Computed values

Crystal; Case; Theory; Remark; Desorption energy of the gaseous product [eV]
α-cristobalite SiO2(101) with 4.9 single silanols per nm²; etch step (*O)3Si(OH) + HF(g) + NH3(g) → (*O)2SiF(OH) + *OH + NH3(g) (HF breaking the Si-O back bond, with NH3 as the proton's relay), 1.63 nm² cell; r²SCAN+rVV10; "not checked against measurements; a better way to the gas may need less; the product is barely a minimum"; 0.64
a-Si3N4 with 4.3 NH2/nm² and 4.3 NH/nm²; "etch step (*N)2Si(OH)2 + H2O(g) + H2O(g) → (*N)Si(OH)3 + *NH + H2O(g) (H2O breaking the Si-N back bond, with a second H2O as the proton's relay; once the site has reacted with 1 H2O), at the silicon atom that originally has 1.63 and 1.66 Å Si-O bonds and 1.75 and 1.79 Å Si-N bonds, losing the 1.75 Å bond, 1.16 nm² per cell"; HSE06-D3(BJ)//r²SCAN+rVV10; "not checked against measurements; a better way to the gas may need less; its edge-sharing tetrahedra may be unusually reactive; one patch of a glass that a learned potential made; one site of one small amorphous model; the surface is metastable, as it has a lower form"; 0.34